Compound & Case & Functional & Remark & Reaction energy without zero-point or thermal corrections [eV] & Free energy of reaction, ΔG$_r$, at 200 °C and a partial pressure of 1 bar for each gas [eV] & Free energy of reaction, ΔG$_r$, at 300 °C and a partial pressure of 1 bar for each gas [eV] & Free energy of reaction, ΔG$_r$, at 400 °C and a partial pressure of 1 bar for each gas [eV] \\
\hline
conversion of 5 gaseous Mo(N(CH$_3$)$_2$)4 and 3 gaseous SiH$_3$CH$_3$ into solid Mo$_5$Si$_3$, 20 gaseous CH$_3$NCH$_2$, 13 gaseous H$_2$ and 3 gaseous CH$_4$ & - & r²SCAN+rVV10//rev-vdW-DF2 & this method missed its lab check, putting depositions too far uphill & 14.01 & -8.15 & -12.08 & -16.02 \\
MoF$_6$/SiH(CH$_3$)$_3$ process for Mo, MoF$_6$(g) + 6 SiH(CH$_3$)$_3$(g) → Mo(s) + 6 SiF(CH$_3$)$_3$(g) + 3 H$_2$(g) & - & rev-vdW-DF2 & this method missed its lab check, putting depositions too far uphill & -6.89 & -8.08 & -8.30 & -8.54 \\
reaction Ni(acac)2(g) + 8 O2(g) → Ni(s) + 10 CO2(g) + 7 H2(g) & acac: acetylacetonate & r²SCAN+rVV10//rev-vdW-DF2 & this method missed its lab check, putting depositions too far uphill & -28.91 & -34.61 & -35.55 & -36.51 \\
reaction RhCp(CO)2(g) + 1/2 CH3OH(g) → Rh(s) + CpH(g) + 1/2 HCHO(g) + 2 CO(g) & - & rev-vdW-DF2 & this method missed its lab check, putting depositions too far uphill & 1.93 & 0.40 & 0.12 & -0.15 \\
reaction WO2Cl2(g) + 1/2 CH3CH2OH(g) → W(s) + CO2(g) + 2 HCl(g) + 1/2 H2O(g) & - & rev-vdW-DF2 & this method missed its lab check, putting depositions too far uphill & 1.93 & 0.58 & 0.33 & 0.09 \\
reaction CoCp(CO)2(g) + 12 H2O(g) → Co(s) + 7 CO2(g) + 29/2 H2(g) & - & optB88-vdW//rev-vdW-DF2 & this method missed its lab check, putting depositions too far uphill & 3.54 & -3.05 & -3.90 & -4.79 \\
the reaction Co(Me-amd)2(g) + 6 SiH2Cl2(g) → CoSi2(s) + 4 SiHCl3(g) + 2 C2H2(g) + 4 HCN(g) + 9 H2(g) & Me-amd: N,N'-dimethylacetamidinate & optB88-vdW//rev-vdW-DF2 & this method missed its lab check, putting depositions too far uphill & 9.30 & 0.35 & -1.16 & -2.70 \\
the reaction Ir(hfac)(CO)2(g) + 5/2 H2(g) + 5 O2(g) → Ir(s) + 7 CO2(g) + 6 HF(g) & hfac: hexafluoroacetylacetonate & r²SCAN+rVV10//rev-vdW-DF2 & this method missed its lab check, putting depositions too far uphill & -24.09 & -26.87 & -27.51 & -28.15 \\